Calculated properties

Q: What does r²SCAN give for titanium substituting for indium together with added hydrogen near the amorphous Al₂O₃/amorphous In₃GaZn₂O₈ interface (2.3 Å from interface 1 on the amorphous In₃GaZn₂O₈ side) (remark: one site in one model; not checked against measurements)?
A: The binding energy of H relative to interstitial H at 5.3 Å into the amorphous In₃GaZn₂O₈, positive for bound, E_F at the a-In₃GaZn₂O₈ VBM is -0.53 eV, the E_b(H) referenced to H interstitial 5.3 Å inside a-In₃GaZn₂O₈, bound > 0, E_F = midgap of a-In₃GaZn₂O₈ is -0.53 eV and the E_b (positive if bound) vs. interstitial H 5.3 Å into amorphous In₃GaZn₂O₈, E_F at the conduction band minimum of amorphous In₃GaZn₂O₈ is -0.53 eV.

Q: What does r2SCAN+rVV10 give for the reaction C3H9OSi* + H2O → C3H10OSi + OH* at a full inhibitor layer of (dimethylamino)trimethylsilane (bound by SiMe3(NMe2) + H* → SiC3H9* + C2H7N; 2.8 per nm²) on Cu2O(100) with 5.6 bridging OH per nm² (a model of copper's native oxide) (1.43 nm² cell)?
A: The length of the O-Cu bond created by the reaction, measured in the product is 1.85 Å.

Task: estimate the optB88-vdW//rev-vdW-DF2 result for the surface reaction cyclo[C(CH₃)(SiI)CHCHCHCH](ads) → MeCp(ads) + SiI(ads) on PtSi(011) with Si termination (b < a < c setting) (remark: not checked against measurements).
Answer: ΔE_rxn (species adsorbed separately) -0.03 eV

Task: estimate the transition-state theory on ωB97M(2)//PBE0-D3(BJ) result for the gas-phase reaction AlH2Me → AlH + CH4 (remark: not checked against measurements).
Answer: log10(k∞/s⁻¹) at 200 °C -21.6, log10(k∞/s⁻¹) at 300 °C -15.3 and log10(k∞/s⁻¹) at 400 °C -10.9

Q: What does harmonic transition-state theory on r2SCAN+rVV10//rev-vdW-DF2 give for the bond scission of adsorbed CF₂O that gives CF₂* and O* on copper (111) (remark: the same calculation in rev-vdW-DF2 missed its lab check on barriers)?
A: The log10 k_fwd (s⁻¹) at 200 °C is -1.8, the log10 k_fwd (s⁻¹) at 300 °C is 0.4, the log10 k_fwd (s⁻¹) at 400 °C is 1.9, the log10 of the reverse rate constant in s⁻¹ at 300 °C, per site at unit coverages is 10.3 and the log10 of the reactive sticking coefficient at 300 °C is -12.5.

Q: What does transition-state theory on rev-vdW-DF2//r2SCAN+rVV10 give for tetrakis(dimethylamido)hafnium adsorbed on a full inhibitor layer of butylphosphonic acid (bound by BuPO3H2 + OH* → PC4H10O3* + H2O; 3.4 per nm²), less one molecule per cell, on amorphous SiO₂ film surface with an areal OH density of 4.1/nm² (1.45 nm² periodic slab model) (remark: not checked against measurements; one patch of a glass that a learned potential made; the slab has a lower form; with estimated vibrations)?
A: The Arrhenius E_a for molecular desorption at 250 °C is 1.13 eV, the log10 k_des (k_des in s⁻¹) for desorption of the intact molecule at 150 °C is 8.8 and the log10 k_des (k_des in s⁻¹) for desorption of the intact molecule at 250 °C is 11.4.

Task: estimate the optB88-vdW//rev-vdW-DF2 result for SiCl₂CH₃ adsorbed on Si-terminated MnP-type RhSi(011) (axes b < a < c) (remark: the same calculation in rev-vdW-DF2 missed its lab check; some starts fell apart, so it may be short-lived).
Answer: ΔE_form (ref. CH₄(g), SiH₄(g), HCl(g), H₂(g)) -2.63 eV

Q: What does optB88-vdW//rev-vdW-DF2 give for SiF₃CH₃* → CH₃* + SiF₃* on Si-terminated CoSi₂(111) (remark: the same calculation in rev-vdW-DF2 missed its lab check)?
A: The forward barrier E_a,fwd, referenced to the adsorbed reactant is 2.17 eV and the E_TS − E(gas-phase reactant) is 1.81 eV.

Q: What does B2GP-PLYP-D3(BJ)//ωB97X-D3(BJ) give for the gas-phase dissociative ionization e⁻ + PhOMe → Ph + OCH3⁺ (rearranged) + 2 e⁻ (parent molecule: anisole) (remark: this method's mean absolute error is over its lab check's limit)?
A: The thermochemical reaction threshold ΔE(0 K) is 11.47 eV.

Task: estimate the r²SCAN result for a Si vacancy near the pseudomorphic Si₀.₅Ge₀.₅/Si(001) interface (3.5 Å from interface 1 on the Si₀.₅Ge₀.₅ side, at a site with 2 Ge and 2 Si nearest neighbours) (remark: one site in one model; shallow levels aren't counted).
Answer: stable charge state q at E_F = E_V (Si₀.₅Ge₀.₅) 0.00 e and q(E_F = E_CBM), Si₀.₅Ge₀.₅ -2 e

Q: What does PBE0-D3(BJ) give for gaseous ZnMe(OH)?
A: The dipole moment of the molecule, μ is 1.83 D, the ε_HOMO is -8.07 eV, the calculated E_gap (HOMO-LUMO) is 7.42 eV, the zero-point energy (ZPE) is 126.5 kJ/mol, the standard entropy S° at 298 K is 308 J/(mol K) and the harmonic IR peak position of the most intense band is 691 1/cm.

Task: estimate the r2SCAN+rVV10 result for a C atom (in CH3O3S; bonded to 3 H and S) of reacted MeSO3H (split into CH3O3S (on Hf) and H (on O)) on am-HfO₂ with a surface OH concentration of 6.7 per nm² (adsorbed at an areal density of 0.84/nm²) (remark: one small patch, and a learned potential made the glass; other products may be lower).
Answer: d(C–H) 1.09 Å, d(C–S) 1.77 Å and height relative to the topmost heavy atom of the surface before adsorption 0.5 Å

Task: estimate the r2SCAN+rVV10//rev-vdW-DF2 result for Al(iPr-amd)I2 adsorbed on Al/Co-terminated CoAl(110) (iPr-amd: N,N'-diisopropylacetamidinate) (remark: the same calculation in rev-vdW-DF2 missed its lab check; an adsorbate has partly split; the slab's lower magnetic state isn't used).
Answer: adsorbate binding energy (negative = attractive) -3.95 eV and E_f [Al(s)/CH₄(g)/NH₃(g)/HI(g)/H₂(g) references] 0.03 eV

Q: What does ωB97M-V//PBE0-D3(BJ) give for the gas-phase reaction PH3 + HF → PH2F + H2?
A: The enthalpy of reaction at 298 K is 9.5 kJ/mol, the ΔG (298 K, 1 bar) is 12 kJ/mol, the ΔG (500 K, 1 bar) is 14 kJ/mol and the ΔG (700 K, 1 bar) is 15 kJ/mol.

Q: What does r2SCAN-D4//ωB97X-D3(BJ) give for an intermediate of the gas-phase ligand exchange Cu(Me-amd) + AlH3 → CuH + AlH2(Me-amd) (singlet, with both the old and the new bonds; Me-amd: N,N'-dimethylacetamidinate) (remark: not checked against measurements)?
A: The H(298 K) − ΣH(free reactants, 298 K) is -311.0 kJ/mol.

Q: What does LC-ωPBE-D3(BJ)/SMD//B3LYP-D4 with no outer waters and a literature proton hydration energy give for the complexation of [HfCl(OH)₃(H₂O)₂] by Cl⁻ in water that consumes H⁺ and yields [HfCl₂(OH)₂(H₂O)₂] plus H₂O (remark: not checked against measurements, and ωB97M-V/SMD's mean absolute error on binding constants is 8.1 log units)?
A: The logarithm of the equilibrium constant (log_10 K) at 25 °C is 9.6.

Task: estimate the PBE0-D3(BJ)//ωB97X-D3(BJ) result for the gas-phase dissociation HfEtCl3 → HfEtCl2 + Cl (remark: not checked against measurements).
Answer: BDE(0 K) 5.39 eV

Q: What does rev-vdW-DF2 give for the band of the bend of SiH bonded to three Si (4 modes per cell) at the reacting site after the step SiH3Cl(g) → SiH3* + Cl* (at two bonded surface atoms (bare Si and bare Si)) on otherwise H-covered Si(110) (1.3 nm² cell) (remark: the product may have lower forms)?
A: The mean harmonic wavenumber weighted by IR intensity is 617 1/cm.

Task: estimate the PBEsol result for the Σ43 (761)[-111] symmetric tilt grain boundary in bcc Nb (remark: not checked against measurements).
Answer: work of separation 4.07 J/m²

Task: estimate the RPBE//rev-vdW-DF2 result for the dissociation of BH₂N(C(CH₃)(NCH(CH₃)₂))(CH(CH₃)₂)* into BHN(C(CH₃)(NCH(CH₃)₂))(CH(CH₃)₂)* and H* on the Co(0001) surface (remark: not checked against measurements).
Answer: ΔE_rxn (species adsorbed separately) -0.28 eV

Task: estimate the optB88-vdW//rev-vdW-DF2 result for the reaction 3 Mo(C6H6)2(g) + SiH4(g) → Mo3Si(s) + 6 C6H6(g) + 2 H2(g) (remark: this method missed its lab check, putting depositions too far uphill).
Answer: electronic energy of reaction -5.98 eV, Δ_rG at 200 °C, p_i = 1 bar for every gas -8.80 eV, Δ_rG at 300 °C, p_i = 1 bar for every gas -9.38 eV and Δ_rG at 400 °C, p_i = 1 bar for every gas -9.95 eV

Q: What does LAK on r2SCAN geometries give for an O vacancy (charge +1; the missing O was bonded to 3 In and 1 Ga; nearest metals Ga at 1.8 Å, In at 2.3 Å, In at 2.5 Å, In at 2.7 Å and Ga at 3.3 Å) in amorphous InGaZnO4 of low density (5.53 g/cm³) (remark: not checked against measurements; a learned potential made the glass; this form is never the stable one in HSE06)?
A: The standard deviation of the full EPR spectrum due to In, Ga and H hyperfine splittings is 120.0 mT, the standard deviation of the full EPR spectrum due to In, Ga and H hyperfine splittings excluding the largest-contributing nucleus is 11.8 mT and the spin-density participation ratio normalised to a cell of about 170 atoms is 0.028.

Task: estimate the RPBE on r2SCAN geometries result for La substituting for Si (La(Si)) in WSi₂ (tungsten disilicide) [I4/mmm, no. 139] (remark: not checked against measurements; may not be converged with the cell's size).
Answer: defect formation energy of dissolved La, chemical potentials fixed by bulk La and bulk Si 5.48 eV

Task: estimate the PBEsol on r2SCAN+rVV10 geometries result for a free-standing (100) film of 8 cation layers cut from cubic (Fm-3m) ZrO2 (bare, held to its symmetry) (remark: not checked against measurements; keeps its phase only while its symmetry is held).
Answer: surface formation energy (mean of both faces) 2.25 J/m², energy above the bulk monoclinic (P21/c) polymorph 596.5 meV per cation and unsigned vacuum potential jump ΔV_vac between opposite faces 0.00 eV